When SnZr2 (P-62m) is calculated with DFT-r2SCAN, the volume is 23.1 Å³ per atom.